First-principles data

HSE06 run on an O vacancy holding two H in amorphous InGaZnO4 (cooled at 3 K/ps), mean over sites (remark: a learned potential made the glass; not checked against measurements; in r2SCAN it would probably ionise first at some sites) finished: minimum one-step diffusion barrier for H hopping between metal neighbors in the 0 charge state = 0.76 eV, lowest single-step barrier from two metal-bound H atoms to one metal-bound H and a hydroxyl in charge state 0 = 1.34 eV, lowest single-step barrier for H2 formation from two metal-bound H atoms in charge state 0 = 1.25 eV
HISS run on H-occupied O vacancy in amorphous In-Zn oxide with In:Zn = 1:2, averaged over sites (remark: a learned potential made the glass; not checked against measurements; in r2SCAN it would probably ionise first at some sites) finished: minimum one-step migration barrier of H from a metal cation to a lattice oxygen, giving OH, in the +1 charge state = 1.51 eV, minimum one-step diffusion barrier for H hopping between metal neighbors in the +1 charge state = 1.72 eV
HISS run on V_O-2H complex in a-InGaZnO with In:Ga:Zn = 3:1:1, averaged over sites (remark: a learned potential made the glass; not checked against measurements; a larger cell would probably lower r2SCAN's barrier at most sites) finished: lowest single-step barrier for H2 formation from two metal-bound H atoms in charge state 0 = 1.37 eV
DD-PBE0 run on V_O-2H complex in a-InGaZnO with In:Ga:Zn = 4:1:1, averaged over sites (remark: a learned potential made the glass; not checked against measurements; in r2SCAN it would probably ionise first at some sites; a larger cell would probably lower r2SCAN's barrier at most sites) finished: lowest single-step barrier for H2 formation from two metal-bound H atoms in charge state 0 = 1.41 eV
HISS run on V_O-2H complex in a-InGaZnO with In:Ga:Zn = 3:2:1, averaged over sites (remark: a learned potential made the glass; not checked against measurements; in r2SCAN it would probably ionise first at some sites) finished: minimum one-step diffusion barrier for H hopping between metal neighbors in the 0 charge state = 0.76 eV, lowest single-step barrier from two metal-bound H atoms to one metal-bound H and a hydroxyl in charge state 0 = 1.51 eV
HSE06 (relaxed in HSE06) run on one H atom captured in an O vacancy in a-InGaZnO_x (In:Ga:Zn = 4:2:3), averaged over sites (remark: a learned potential made the glass; not checked against measurements; in r2SCAN it would probably ionise first at some sites) finished: minimum one-step migration barrier of H from a metal cation to a lattice oxygen, giving OH, in the +1 charge state = 1.21 eV, minimum one-step diffusion barrier for H hopping between metal neighbors in the +1 charge state = 1.77 eV
HSE06 run on one H atom captured in an O vacancy in a-InGaZnO_x (In:Ga:Zn = 1:3:6), averaged over sites (remark: a learned potential made the glass; not checked against measurements) finished: minimum one-step migration barrier of H from a metal cation to a lattice oxygen, giving OH, in the +1 charge state = 1.26 eV, minimum one-step diffusion barrier for H hopping between metal neighbors in the +1 charge state = 1.48 eV
DD-PBE0 run on one H atom captured in an O vacancy in a-InGaZnO_x (In:Ga:Zn = 1:4:1), averaged over sites (remark: a learned potential made the glass; not checked against measurements) finished: minimum one-step migration barrier of H from a metal cation to a lattice oxygen, giving OH, in the +1 charge state = 1.38 eV, minimum one-step diffusion barrier for H hopping between metal neighbors in the +1 charge state = 2.02 eV
HSE06 run on a-Ga-Zn-O (Ga:Zn = 1:1) containing an H_i defect, local coordination 2 Zn, mean of 9 sites (remark: a learned potential made the glass; not checked against measurements; in r2SCAN it would probably ionise first at some sites; a larger cell would probably lower r2SCAN's barrier at some sites) finished: minimum one-step migration barrier of H from a metal cation to a lattice oxygen, giving OH, in the -1 charge state = 1.48 eV
HSE06 (relaxed in HSE06) run on interstitial H in amorphous In-Ga-Zn oxide (In:Ga:Zn = 2:1:2), mean over sites (remark: a learned potential made the glass; not checked against measurements) finished: lowest single-hop barrier for proton transfer to another O, charge +1 = 0.79 eV
HSE06 run on an interstitial H2 molecule in amorphous In-Ga oxide (In:Ga = 2:1), mean over sites beside voids (remark: a learned potential made the glass; not checked against measurements) finished: lowest single-step barrier for H2 → M–H + OH (q = 0) = 0.71 eV, lowest barrier for an elementary H2 migration step at charge 0 = 1.19 eV
DD-PBE0 run on H interstitial in amorphous In-Ga-Zn-O (In:Ga:Zn = 2:3:1), averaged over sites (remark: a learned potential made the glass; not checked against measurements; only 13 of 32 sites gave a value; in r2SCAN it would probably ionise first at some sites; a larger cell would probably lower r2SCAN's barrier at some sites) finished: minimum one-step migration barrier of H from a metal cation to a lattice oxygen, giving OH, in the -1 charge state = 1.19 eV
HSE06 (relaxed in HSE06) run on oxygen vacancy in amorphous In–Ga–O (In:Ga = 1:2), averaged over sites (remark: a learned potential made the glass; not checked against measurements; only 15 of 32 sites gave a value; in r2SCAN it would probably ionise first at most sites; a larger cell would probably lower r2SCAN's barrier at most sites) finished: E_m,min for one vacancy hop, q = 0 = 1.63 eV
HSE06 (relaxed in HSE06) run on an O vacancy holding two H in amorphous In-Ga oxide (In:Ga = 1:1), mean over sites (remark: a learned potential made the glass; not checked against measurements) finished: lowest single-step barrier from two metal-bound H atoms to one metal-bound H and a hydroxyl in charge state 0 = 1.35 eV, minimum one-step diffusion barrier for H hopping between metal neighbors in the 0 charge state = 1.18 eV
HSE06 run on H interstitial in amorphous In-Ga-Zn-O (In:Ga:Zn = 1:3:2), local coordination 1 Ga, mean of 5 sites (remark: a learned potential made the glass; not checked against measurements; in r2SCAN it would probably ionise first at some sites) finished: minimum one-step diffusion barrier for H hopping between metal neighbors in the -1 charge state = 0.84 eV
HSE06 run on H interstitial in amorphous In-Ga-Zn-O (In:Ga:Zn = 2:2:1), mean over 3 sites with 3 In around the hydroxyl's O (remark: a learned potential made the glass; not checked against measurements) finished: lowest single-hop barrier for proton transfer to another O, charge +1 = 0.75 eV
HISS run on an O vacancy in amorphous Ga-Zn oxide (Ga:Zn = 2:1), mean over sites (remark: a learned potential made the glass; not checked against measurements) finished: E_m,min for one vacancy hop, q = +2 = 0.91 eV
DD-PBE0 run on an O vacancy holding two H in amorphous In-Zn oxide (In:Zn = 1:1), mean over sites (remark: a learned potential made the glass; not checked against measurements) finished: minimum one-step diffusion barrier for H hopping between metal neighbors in the 0 charge state = 0.66 eV
HSE06 run on a-Ga-Zn-O (Ga:Zn = 1:2) containing an H_i defect, average of 6 sites, each surrounded by 1 Ga + 1 Zn (remark: a learned potential made the glass; not checked against measurements; in r2SCAN it would probably ionise first at some sites; a larger cell would probably lower r2SCAN's barrier at some sites) finished: minimum one-step migration barrier of H from a metal cation to a lattice oxygen, giving OH, in the -1 charge state = 1.27 eV
HSE06 run on a-In-Zn-O (In:Zn = 5:1) containing an H_i defect, averaged over sites (remark: a learned potential made the glass; not checked against measurements; in r2SCAN it would probably ionise first at some sites; a larger cell would probably lower r2SCAN's barrier at some sites) finished: minimum one-step diffusion barrier for H hopping between metal neighbors in the -1 charge state = 0.82 eV
HSE06 run on oxygen vacancy in amorphous In–Ga–Zn–O (In:Ga:Zn = 1:2:1), averaged over sites (remark: a learned potential made the glass; not checked against measurements) finished: E_m,min for one vacancy hop, q = +2 = 0.59 eV
HSE06 run on oxygen vacancy in amorphous In–Ga–O (In:Ga = 3:1), averaged over 6 sites whose O site has 3 In and 1 Ga neighbours (remark: a learned potential made the glass; not checked against measurements) finished: E_m,min for one vacancy hop, q = +2 = 0.46 eV
HISS run on interstitial H2 molecule in 1:1:2 amorphous In-Ga-Zn oxide (ratio In:Ga:Zn), mean over sites next to voids (remark: a learned potential made the glass; not checked against measurements) finished: lowest single-step barrier for H2 → M–H + OH (q = 0) = 0.57 eV, lowest barrier for an elementary H2 migration step at charge 0 = 0.93 eV
HSE06 run on H interstitial in amorphous In-Ga-Zn-O (In:Ga:Zn = 2:1:3), averaged over sites (remark: a learned potential made the glass; not checked against measurements; in r2SCAN it would probably ionise first at some sites) finished: minimum one-step diffusion barrier for H hopping between metal neighbors in the -1 charge state = 0.79 eV
HSE06 (relaxed in HSE06) run on oxygen vacancy point defect in non-crystalline Ga2O3, averaged over sites (remark: a learned potential made the glass; not checked against measurements; in r2SCAN it would probably ionise first at most sites; a larger cell would probably lower r2SCAN's barrier at most sites) finished: E_m,min for one vacancy hop, q = 0 = 1.91 eV
HISS run on an O vacancy holding one H in amorphous In2O3, mean over sites (remark: a learned potential made the glass; not checked against measurements; in r2SCAN it would probably ionise first at some sites) finished: minimum one-step migration barrier of H from a metal cation to a lattice oxygen, giving OH, in the +1 charge state = 1.45 eV
DD-PBE0 run on an O vacancy holding two H in amorphous In-Ga-Zn oxide (In:Ga:Zn = 5:1:6), mean over sites (remark: a learned potential made the glass; not checked against measurements) finished: minimum one-step diffusion barrier for H hopping between metal neighbors in the 0 charge state = 0.70 eV
HSE06 run on a-In-Zn-O (In:Zn = 2:1) containing an H_i defect, avg. of 3 sites, 1 In + 2 Zn around the O of the OH group (remark: a learned potential made the glass; not checked against measurements) finished: lowest single-hop barrier for proton transfer to another O, charge +1 = 0.69 eV
r2SCAN run on oxygen vacancy in amorphous Ga–Zn–O (Ga:Zn = 5:1), averaged over sites (remark: a learned potential made the glass; not checked against measurements; only 4 of 32 sites gave a value; in r2SCAN it would probably ionise first at some sites) finished: lowest single-hop barrier (charge 0, the O about it rearrange, while its electrons stay on the same two metals) = 1.21 eV